Q: What does LDA give for Ruddlesden-Popper Sr4Ti3O10 ((001) film at +2% biaxial strain, space group Aea2, the ideal Ruddlesden-Popper cell's axes a ≤ b) (remark: the same calculation in PBEsol on the r2SCAN+rVV10 structure missed its lab check)?
A: The optical relative permittivity parallel to a is 5.50, the relative permittivity at optical frequencies for E ∥ b is 5.50 and the c-axis electronic dielectric constant is 5.49.

Task: estimate the HSE06-D3(BJ)//r²SCAN+rVV10 result for the reaction Ru(dmbd)(CO)3 → Ru(dmbd)(CO)2* + CO (Ru(dmbd)(CO)3 = tricarbonyl(2,3-dimethylbutadiene)ruthenium) on H-capped silicon (100)-(2×1) surface, one H on each atom of the dimers (1.18 nm² cell) (remark: r2SCAN+rVV10 missed its lab check on barriers).
Answer: energy barrier with respect to the adsorbed state 1.63 eV and ETS relative to the separated reactants 0.95 eV

Q: What does CCSD(T)//ωB97X-D3(BJ) give for gaseous OsBr4 (name: osmium tetrabromide) (remark: not checked against measurements)?
A: The vertical detachment energy (VDE) of the anion is 4.26 eV.

Task: estimate the r²SCAN on HSE06 geometries result for a complex of a silicon-on-nitrogen antisite defect and oxygen in an interstitial position in β-Si3N4 (P63/m) (charge 0, spin 1/2, on the N site with 3 Si at a mean 1.74 Å, about C1 symmetry, nucleus: Si with 1 O at 1.65 Å and 3 N at 1.70 to 1.81 Å, 2.64 Å from the atom with the most spin) (remark: this charge is never the stable one; the isotropic part lacks core polarization).
Answer: isotropic part of the ²⁹Si hyperfine tensor 6.09 MHz and anisotropic ²⁹Si hyperfine constant b (A∥ = a + 2b) -2.79 MHz

Task: estimate the rev-vdW-DF2 result for the reaction cyclo[CH(SiH3)CHCHCHCH]* → cyclo[CH(SiH2)CHCHCHCH]* + H* on Si-terminated C49-TiSi2(021) (axes a < c < b).
Answer: r(Si···H) of the scissile bond in the transition structure 2.22 Å, modulus of the imaginary harmonic frequency of the transition structure on a rigid slab 210 1/cm, transition-state net Bader charge of the adsorbate -1.75 e and ZPE difference between transition state and initial state -0.02 eV

Q: What does optB88-vdW//rev-vdW-DF2 give for the loss of one H atom from adsorbed CH2C(O)CHC(CH2)O to the Rh(111) surface, leaving CH2C(O)CHC(CH)O* and H* (remark: not checked against measurements)?
A: The surface reaction energy ΔE, each adsorbate in its own cell is 0.62 eV.

Q: What does ωB97M-V//ωB97X-D3(BJ) give for the gas-phase dissociative electron attachment e⁻ + RuO2 → RuO + O⁻ (remark: not checked against measurements; unsure, as CCSD(T) disagrees)?
A: The minimum energy thermochemically required for the reaction at 0 K is 3.76 eV.

Q: What does optB86b-vdW on r²SCAN geometries give for vacancy-mediated migration of iron in cubic Al3Sc (Pm-3m) (on Al's site, paired with a vacancy of Al, rich limits set by the pure elements or spontaneous vacancies, ignoring other compounds) (remark: the same calculation in r2SCAN missed its lab check; diffusion in real samples may be far faster)?
A: The diffusion activation energy at the equilibrium vacancy concentration under Al-rich conditions is 3.04 eV and the diffusion activation energy at the equilibrium vacancy concentration under Sc-rich conditions is 2.40 eV.

Task: estimate the PBE0-D3(BJ) on r²SCAN+rVV10 geometries result for one H2O molecule in Y2O3 (amorphous) (at one cell's lowest site, centred 2.21 Å from the nearest atom of the undisturbed glass, closest contact H to O 1.43 Å) (remark: not checked against measurements; a learned potential made the glass; for the intact gas, which may also react with the glass).
Answer: incorporation energy E_inc (free-gas reference, negative means bound) -1.15 eV

Q: What does r²SCAN+rVV10 give for the reaction O-H* + RuCp2 → O-Ru(C5H5)* + CpH (first ligand exchange) on hydroxylated (0001) surface of α-Al2O3 with a bridging OH density of 15.3 nm⁻² (1.37 nm² cell) (remark: this method missed its lab check on barriers; a lower path may exist)?
A: The activation energy with respect to the adsorbed reactant is 3.49 eV, the ETS relative to separated reactants is 2.66 eV and the ΔE‡_rev (adsorbed products) is 0.14 eV.

Q: What does PBEsol ΔSCF on r²SCAN+rVV10 geometries give for a Cl atom (bonded to Ge of the surface) of reacted SOCl2 (split into ClOS (on Si) and Cl (on Ge)) on Si0.5Ge0.5(100)-(2×1), with one H on each dimer atom (coverage 0.82 per nm²) (remark: not checked against measurements; one random arrangement of the alloy; other products may be lower)?
A: The Cl 2p3/2 core-level shift with respect to S-bound Cl in gaseous SOCl2 is -3.10 eV.

Task: estimate the PBE0-D3(BJ)//ωB97X-D3(BJ) result for the gas-phase dissociation InH(OiPr) → InH + OiPr (remark: not checked against measurements).
Answer: BDE at 0 K 1.85 eV